In1 Nb12 Pt3 (space group Pmmm) by r2SCAN => per-atom electron population of the occupied In(5p) states 2.3, occupied In 5p band centre relative to EF -2.88 eV